Computed values

[DD-RSH-CAM] LaTe3Y [Cmcm], native La interstitial (remark: further charges may be stable): (3+/2+) defect level above the top of the valence band = 0.41 eV, (3+/2+) defect level below the bottom of the conduction band = 0.20 eV, (2+/+) defect level above the top of the valence band = 0.52 eV, (2+/+) defect level below the bottom of the conduction band = 0.09 eV, (+/0) defect level above the top of the valence band = 0.59 eV, (+/0) defect level below the bottom of the conduction band = 0.02 eV
[r2SCAN] 4H-SiC [P63mc], Sc on Si's site (remark: at or just beyond a band edge in HSE06): (+/0) defect level above the top of the valence band = -0.22 eV
[r2SCAN with HSE06 band edges] cubic RuSe2, As dopant on a Se site: (0/-) defect level above the top of the valence band = 0.04 eV, (0/-) defect level below the bottom of the conduction band = 1.22 eV
[HSE06] Cu4Na2S3 [C2/m], Na vacancy, site 4i at 0.31 0 0.16: (0/-) defect level above the top of the valence band = 0.03 eV, (0/-) defect level below the bottom of the conduction band = 0.74 eV
[DD-RSH-CAM] ν-BO3Sm, Mg dopant on a Sm site, site 2i at 0.06 0.35 0.27 (remark: further charges may be stable; 4f levels left out): (0/-) defect level above the top of the valence band = 2.34 eV, (0/-) defect level below the bottom of the conduction band = 6.47 eV
[r2SCAN with HSE06 band edges] orthorhombic LaGaO3 [Pnma], Zr on La's site: (+/-) defect level above the top of the valence band = 5.18 eV, (+/-) defect level below the bottom of the conduction band = 0.24 eV
[r2SCAN with HSE06 band edges] Ca2FN [Fd-3m], Li dopant on a Ca site (remark: further charges may be stable): (0/-) defect level above the top of the valence band = 0.89 eV, (0/-) defect level below the bottom of the conduction band = 2.10 eV
[DD-RSH-CAM] O6SnTa2 [C2/c], interstitial H atom: (+/-) defect level above the top of the valence band = 2.77 eV, (+/-) defect level below the bottom of the conduction band = 0.72 eV
[r2SCAN with HSE06 band edges] GaAlP2 [R3m], Mg on Al's site: (0/-) defect level above the top of the valence band = 0.07 eV, (0/-) defect level below the bottom of the conduction band = 2.19 eV
[HSE06] GaPS3Se [P1], antisite Se on the Ga sublattice: (2+/+) defect level above the top of the valence band = 0.00 eV, (2+/+) defect level below the bottom of the conduction band = 3.13 eV, (+/0) defect level above the top of the valence band = 0.96 eV, (+/0) defect level below the bottom of the conduction band = 2.18 eV, (0/-) defect level above the top of the valence band = 1.38 eV, (0/-) defect level below the bottom of the conduction band = 1.75 eV
[HSE06] alpha-AlAsO4, interstitial H atom (remark: further charges may be stable): (+/-) defect level above the top of the valence band = 4.32 eV, (+/-) defect level below the bottom of the conduction band = 1.97 eV
[HSE06] O12Sc6W [R-3], interstitial H atom: (+/0) defect level above the top of the valence band = 3.81 eV, (+/0) defect level below the bottom of the conduction band = 0.85 eV, (0/-) defect level above the top of the valence band = 3.88 eV, (0/-) defect level below the bottom of the conduction band = 0.78 eV
[r2SCAN with HSE06 band edges] Cu2O3 [Fdd2], N dopant on an O site, site 16b at 0.02 0.33 0.12: (+/0) defect level above the top of the valence band = 0.91 eV, (+/0) defect level below the bottom of the conduction band = 0.63 eV
[PBE0] monoclinic O2Zr, Ba dopant on a Zr site (remark: the host may rearrange around Ba_Zr(0)): (0/2-) defect level above the top of the valence band = 1.97 eV
[r2SCAN+rVV10 with HSE06 band edges] Bi2SSe2 [R3m], interstitial H atom: (+/0) defect level above the top of the valence band = 1.11 eV, (+/0) defect level below the bottom of the conduction band = 0.00 eV
[r2SCAN with HSE06 band edges] ordered In1.5Al0.5O3 [R-3], antisite Al on the In sublattice (remark: further charges may be stable): (+/0) defect level above the top of the valence band = 0.75 eV, (+/0) defect level below the bottom of the conduction band = 2.58 eV